First-principles data

r²SCAN with HSE06 band edges gives As substituting for O in rhombohedral barium titanium oxide [No. 160] (in the growth that favours it most, with chemical potentials relative to the elements of -0.18 eV for As and -4.18 eV for O) (remark: an unsure finite-size correction; not checked against measurements) a formation energy in the +7 charge state with the Fermi level at the valence band maximum of -8.34 eV and a formation energy in the +6 charge state with the Fermi level at the valence band maximum of -7.11 eV. r²SCAN with HSE06 band edges gives an interstitial B atom in ordered AlSb0.125As0.875 [No. 216] (an ordered alloy, in the growth that favours it most, with chemical potentials relative to the elements of -0.05 eV for B) (remark: a lower state may be missing; not checked against measurements) a formation energy in the +1 charge state with the Fermi level at the valence band maximum of 3.02 eV, a formation energy in the 0 charge state with the Fermi level at the valence band maximum of 4.30 eV, a formation energy in the -1 charge state with the Fermi level at the valence band maximum of 5.59 eV, a formation energy in the -2 charge state with the Fermi level at the valence band maximum of 8.13 eV, a formation energy in the -3 charge state with the Fermi level at the valence band maximum of 9.74 eV and an E_form (EF at midgap) of 3.85 eV. r²SCAN with HSE06 band edges gives P substituting for O in ordered Hf0.5Zr0.5O2 [No. 2] (an ordered alloy, on the 2i site with 1 Hf + 2 Zr + 1 O neighbours at a mean 2.20 Å, in the growth that favours it most, with chemical potentials relative to the elements of 0 eV for P and -3.99 eV for O) (remark: not checked against measurements) a formation energy in the -2 charge state with the Fermi level at the valence band maximum of 13.16 eV. r²SCAN with HSE06 band edges gives In substituting for Ti in tausonite (strontium titanium oxide) (in the growth that favours it most, with chemical potentials relative to the elements of -3.1 eV for In and -8.87 eV for Ti) (remark: not checked against measurements) a formation energy in the +1 charge state with the Fermi level at the valence band maximum of 1.35 eV.